First-principles data

When AlB2-type calcium disilicide is calculated with r2SCAN, the unscreened free-carrier plasma energy ħω_p is 6.22 eV, the smallest principal Drude plasma energy ħω_p is 3.69 eV, the energy of the lowest plasmon mode is 2.62 eV, the spectral width of the transmission window above the plasmon is 0.00 eV, the quasi-static Q_LSPR (−ε1/ε2) at 633 nm is 2.1 and the opaque-surface solar absorptance α_sol is 34 %. We ran r2SCAN on ordered Ta7W0.5Mo0.5 in P4/mmm and found that its unscreened free-carrier plasma energy ħω_p is 7.83 eV, its smallest principal Drude plasma energy ħω_p is 7.77 eV, its energy of the lowest plasmon mode is 22.51 eV, its quasi-static Q_LSPR (−ε1/ε2) at 633 nm is 0.14, its opaque-surface solar absorptance α_sol is 33 % and its T_vis of a 10 nm film is 35 %. When Al2Pd5 in Ibam is calculated with r2SCAN, the unscreened free-carrier plasma energy ħω_p is 4.61 eV, the smallest principal Drude plasma energy ħω_p is 4.35 eV, the energy of the lowest plasmon mode is 15.95 eV, the quasi-static Q_LSPR (−ε1/ε2) at 633 nm is 0.29, the opaque-surface solar absorptance α_sol is 36 % and the T_vis of a 10 nm film is 27 %. We ran r2SCAN on Al3RhRu2Sc3 in P-62m and found that its unscreened free-carrier plasma energy ħω_p is 3.21 eV, its smallest principal Drude plasma energy ħω_p is 2.97 eV, its energy of the lowest plasmon mode is 14.86 eV, its quasi-static Q_LSPR (−ε1/ε2) at 633 nm is 0.09, its opaque-surface solar absorptance α_sol is 36 % and its T_vis of a 10 nm film is 17 %. We ran r2SCAN on Zn7RhLa2 in P-4m2 and found that its unscreened free-carrier plasma energy ħω_p is 4.36 eV, its smallest principal Drude plasma energy ħω_p is 3.31 eV, its energy of the lowest plasmon mode is 12.44 eV, its quasi-static Q_LSPR (−ε1/ε2) at 633 nm is 0.67, its opaque-surface solar absorptance α_sol is 32 % and its T_vis of a 10 nm film is 31 %. When NaPtCd2 in Fm-3m is calculated with r2SCAN, the unscreened free-carrier plasma energy ħω_p is 7.14 eV, the energy of the lowest plasmon mode is 7.93 eV, the quasi-static Q_LSPR (−ε1/ε2) at 633 nm is 1.9, the opaque-surface solar absorptance α_sol is 25 %, the T_vis of a 10 nm film is 48 % and the mean ε2 over 800–2500 nm (interband only, no Drude term) is 27. We ran r2SCAN on Sc2NiCu in P4/mmm and found that its unscreened free-carrier plasma energy ħω_p is 5.95 eV, its energy of the lowest plasmon mode is 13.30 eV, its quasi-static Q_LSPR (−ε1/ε2) at 633 nm is 0.04, its opaque-surface solar absorptance α_sol is 40 %, its T_vis of a 10 nm film is 45 % and its hyperbolic window width is 0.00 eV. We ran r2SCAN on Au3Ag5 in Cmmm and found that its unscreened free-carrier plasma energy ħω_p is 8.07 eV, its smallest principal Drude plasma energy ħω_p is 7.95 eV, its quasi-static Q_LSPR (−ε1/ε2) at 633 nm is 7.3, its opaque-surface solar absorptance α_sol is 14 %, its T_vis of a 10 nm film is 62 % and its hyperbolic window width is 0.00 eV. We ran r2SCAN on Mn3Ta2Ge in P6_3/mmc and found that its unscreened free-carrier plasma energy ħω_p is 2.52 eV, its energy of the lowest plasmon mode is 20.71 eV, its opaque-surface solar absorptance α_sol is 40 %, its T_vis of a 10 nm film is 19 %, its hyperbolic window width is 0.00 eV and its mean ε2 over 800–2500 nm (interband only, no Drude term) is 52. We ran r2SCAN on IrRuSc4 in P4/mmm and found that its unscreened free-carrier plasma energy ħω_p is 3.44 eV, its smallest principal Drude plasma energy ħω_p is 2.24 eV, its energy of the lowest plasmon mode is 12.96 eV, its quasi-static Q_LSPR (−ε1/ε2) at 633 nm is 0.10, its opaque-surface solar absorptance α_sol is 46 % and its T_vis of a 10 nm film is 35 %. When Cu5Pd5Y2 in Pmmm is calculated with r2SCAN, the unscreened free-carrier plasma energy ħω_p is 4.32 eV, the smallest principal Drude plasma energy ħω_p is 3.51 eV, the energy of the lowest plasmon mode is 8.10 eV, the quasi-static Q_LSPR (−ε1/ε2) at 633 nm is 0.35, the opaque-surface solar absorptance α_sol is 36 % and the T_vis of a 10 nm film is 22 %. When Mg5Ga6 in Cmmm is calculated with r2SCAN, the unscreened free-carrier plasma energy ħω_p is 6.07 eV, the smallest principal Drude plasma energy ħω_p is 3.25 eV, the energy of the lowest plasmon mode is 13.23 eV, the opaque-surface solar absorptance α_sol is 34 %, the T_vis of a 10 nm film is 13 % and the hyperbolic window width is 0.34 eV. When Zn3Ca2Sr2Si5 in P-6m2 is calculated with r2SCAN, the unscreened free-carrier plasma energy ħω_p is 3.56 eV, the smallest principal Drude plasma energy ħω_p is 0.22 eV, the energy of the lowest plasmon mode is 13.12 eV, the opaque-surface solar absorptance α_sol is 53 %, the T_vis of a 10 nm film is 29 % and the hyperbolic window width is 0.52 eV. When Au7MgBa2 in P-4m2 is calculated with r2SCAN, the unscreened free-carrier plasma energy ħω_p is 4.25 eV, the smallest principal Drude plasma energy ħω_p is 4.11 eV, the quasi-static Q_LSPR (−ε1/ε2) at 633 nm is 0.64, the opaque-surface solar absorptance α_sol is 39 %, the T_vis of a 10 nm film is 43 % and the hyperbolic window width is 0.00 eV. When InNi3 in I4/mmm is calculated with r2SCAN, the unscreened free-carrier plasma energy ħω_p is 3.48 eV, the energy of the lowest plasmon mode is 13.20 eV, the quasi-static Q_LSPR (−ε1/ε2) at 633 nm is 0.66, the opaque-surface solar absorptance α_sol is 35 %, the T_vis of a 10 nm film is 31 % and the mean ε2 over 800–2500 nm (interband only, no Drude term) is 51. We ran r2SCAN+rVV10 on ThSbSe in P4/nmm and found that its unscreened free-carrier plasma energy ħω_p is 4.58 eV, its smallest principal Drude plasma energy ħω_p is 1.32 eV, its energy of the lowest plasmon mode is 16.32 eV, its opaque-surface solar absorptance α_sol is 52 %, its T_vis of a 10 nm film is 51 % and its hyperbolic window width is 0.68 eV. We ran r2SCAN on Ga2FeNb6 in P-62m and found that its unscreened free-carrier plasma energy ħω_p is 3.56 eV, its smallest principal Drude plasma energy ħω_p is 2.40 eV, its energy of the lowest plasmon mode is 19.70 eV, its opaque-surface solar absorptance α_sol is 40 %, its T_vis of a 10 nm film is 18 % and its hyperbolic window width is 0.00 eV. When Ba2Ni4Ga3Sn in P-4m2 is calculated with r2SCAN, the unscreened free-carrier plasma energy ħω_p is 3.88 eV, the smallest principal Drude plasma energy ħω_p is 2.24 eV, the energy of the lowest plasmon mode is 11.76 eV, the quasi-static Q_LSPR (−ε1/ε2) at 633 nm is 0.53, the opaque-surface solar absorptance α_sol is 38 % and the T_vis of a 10 nm film is 35 %. When Pd6Ba5 in Cmmm is calculated with r2SCAN, the unscreened free-carrier plasma energy ħω_p is 1.72 eV, the smallest principal Drude plasma energy ħω_p is 1.34 eV, the energy of the lowest plasmon mode is 6.12 eV, the opaque-surface solar absorptance α_sol is 54 %, the T_vis of a 10 nm film is 38 % and the hyperbolic window width is 0.00 eV. When Nb2TaAs in I-4 is calculated with r2SCAN, the unscreened free-carrier plasma energy ħω_p is 1.62 eV, the smallest principal Drude plasma energy ħω_p is 1.51 eV, the energy of the lowest plasmon mode is 21.08 eV, the opaque-surface solar absorptance α_sol is 40 %, the T_vis of a 10 nm film is 18 % and the hyperbolic window width is 0.00 eV. We ran r2SCAN+rVV10 on Zr2AsTe2 in R-3m and found that its unscreened free-carrier plasma energy ħω_p is 3.57 eV, its smallest principal Drude plasma energy ħω_p is 1.84 eV, its energy of the lowest plasmon mode is 17.67 eV, its opaque-surface solar absorptance α_sol is 57 %, its T_vis of a 10 nm film is 37 % and its hyperbolic window width is 0.09 eV. When CuPt2Ge in Fmmm is calculated with r2SCAN, the unscreened free-carrier plasma energy ħω_p is 4.91 eV, the smallest principal Drude plasma energy ħω_p is 4.37 eV, the energy of the lowest plasmon mode is 17.20 eV, the opaque-surface solar absorptance α_sol is 42 %, the T_vis of a 10 nm film is 22 % and the hyperbolic window width is 0.00 eV. We ran r2SCAN on MgIr3Al2 in Cmmm and found that its unscreened free-carrier plasma energy ħω_p is 6.32 eV, its smallest principal Drude plasma energy ħω_p is 6.10 eV, its energy of the lowest plasmon mode is 20.03 eV, its opaque-surface solar absorptance α_sol is 42 %, its T_vis of a 10 nm film is 32 % and its hyperbolic window width is 0.00 eV. When Ag3Y in Pm-3n is calculated with r2SCAN, the unscreened free-carrier plasma energy ħω_p is 2.49 eV, the energy of the lowest plasmon mode is 10.49 eV, the onset of interband transitions is 0.65 eV, the quasi-static Q_LSPR (−ε1/ε2) at 633 nm is 0.18, the opaque-surface solar absorptance α_sol is 41 % and the T_vis of a 10 nm film is 20 %.